cubic HfC (hafnium carbide) in Fm3̄m, cubic, yttrium on the hafnium site
functional: DFT-r2SCAN
Bader charge on Y: 1.76 e
atomic magnetic moment of yttrium: 0 μB
V_rel: 6.0 Å3
d_min(Y-C): 2.40 Å

orthorhombic RhSi (rhodium silicide) in Pnma, orthorhombic, yttrium diffusion by exchange with a vacancy, Rh-substitutional, in a pair with V_Rh, axes chosen so that c > a > b
functional: DFT-r2SCAN
QTAIM charge of Y in the ground-state configuration: 1.71 e
local magnetic moment on Y in the most stable configuration: 0 μB
relaxation volume in the lowest-energy state: 6.2 Å3
shortest Y-Rh distance in the lowest-energy state: 2.70 Å
shortest Y-Si distance in the lowest-energy state: 2.86 Å

hexagonal NbB₂ (niobium boride) in P6/mmm, hexagonal, yttrium diffusion by exchange with a vacancy, replacing niobium, with a niobium-site vacancy as its partner
functional: DFT-r2SCAN
net Bader charge of the Y atom in the transition state: 1.56 e
μ(Y) at the transition state: 0 μB
V_rel (saddle point): 9.4 Å3
nearest yttrium-boron distance at the transition state: 2.47 Å
nearest yttrium-niobium distance at the transition state: 3.09 Å

single interstitial Y atom in a-TiB₂, geometry-optimized from the largest cavities, site average
functional: DFT-r2SCAN
remark: a learned potential made the glass
Bader charge of Y at the transition state of the easiest hop: 1.56 e
atomic volume of Y from Bader analysis, saddle point of the easiest hop: 14.0 Å3
μ(Y) at the saddle point, lowest-barrier hop: 0 μB
nearest-neighbor distance of Y at the saddle point of the lowest-barrier hop: 2.43 Å

Y at an Hf site in a-Hf₄₁Si₁₁N₄₈, averaged over sites
functional: DFT-r2SCAN
remark: a learned potential made the glass
Bader charge on the Y atom: 1.86 e
Y Bader volume: 13.3 Å3
local moment on the Y atom: 0 μB
distance between Y and the closest atom: 2.25 Å

single interstitial Y atom in a-TaB₂, geometry-optimized from the largest cavities, site average
functional: DFT-r2SCAN
remark: a learned potential made the glass
q_Bader(Y) at the energy minimum: 1.63 e
Bader volume of Y at rest: 12.5 Å3
magnetic moment of Y at its equilibrium site: 0 μB
minimum interatomic distance to Y at its resting site: 2.42 Å